DFT results

TaVGe (space group P-62m)
functional: DFT (PBEsol)
B0: 201 GPa

Na2LaTlI6 (space group R3), neutral I vacancy (V_I) (site 2 of 2), 30-atom cell, from the pure elements
functional: HSE06 hybrid DFT
remark: doubtful: it includes the strain energy of another functional's geometry
defect formation enthalpy ΔHf: 3.22 eV

Y2Mg3SiGe (space group P-1)
functional: r2SCAN meta-GGA
D(E) averaged from about 0.4 eV below to about 0.4 eV above EF: 0.455 states/eV per atom
ΔE_mix vs. C2/m Y2Mg3Si2 and C2/m Y2Mg3Ge2: 2.588 meV atom⁻¹

Al12Si (space group Im-3)
functional: v2-sregTM
remark: doubtful
D(E) averaged from about 0.4 eV below to about 0.4 eV above EF: 0.439 states/eV per atom

KHClI (space group Pm)
functional: HSE06 hybrid DFT
calculated largest Eg near the Fermi energy: 4.877 eV
calculated highest occupied to lowest unoccupied eigenvalue gap: 4.877 eV

PtSiS (space group Pca21), (100) surface, 11.5 Å film
functional: HSE06 hybrid DFT
remark: doubtful: it includes the strain energy of another functional's geometry
specific surface energy: 1.37 J m⁻²

PtNi2Ga (space group I-4m2)
functional: PET-OMat-S (machine-learned potential)
remark: without LO-TO splitting
highest optical phonon frequency at Γ: 238 cm⁻¹

Tl2InWO3F3 (space group R3)
functional: DFT-LDA
formation enthalpy: -2.02 eV per atom

CaPb2Br6, neutral Br vacancy (V_Br) (next to 1 Ca and 2 Pb) in a sheet, 27-atom cell
functional: DFT (PBEsol)
total magnetization of the cell: 1 Bohr magnetons
maximum site-projected spin moment: 0.168 Bohr magnetons

ZrGeSSe3 (space group Cmc21)
functional: r²SCAN+D3(BJ)
average volume per atom: 23.9 Å³ per atom

VCr (space group Fd-3m), (111) facet, 10.0 Å film
functional: SevenNet-0 (machine-learned potential)
specific surface energy: 3.05 J m⁻²

FeSb2O6, (100) film, about 9 Å thick, with S for the outermost O
functional: HISS
remark: doubtful: this k-mesh is coarse for a metal
ionization energy: 6.60 eV

La2Pt8P (space group Cm), neutral Pt-on-La antisite, 33-atom cell
functional: HISS
D(E) averaged from about 0.4 eV below to about 0.4 eV above EF: 0.347 states/eV per atom

Ni2AuCu8, (001)-oriented slab, about 11 Å thick (on the ordered crystal's own axes), with Li for the outermost Cu
functional: HSE03
D(E) averaged from about 0.2 eV below to about 0.2 eV above EF: 0.305 states/eV per atom

RbLi2F3 (space group Immm), (100) facet, 5.8 Å film
functional: r²SCAN+SOC
ionization energy: 7.09 eV

ordered HgSe0.5Te0.5 (space group I-42d), (110) facet, 6.7 Å film
functional: DFT-LDA
ionization energy: 5.30 eV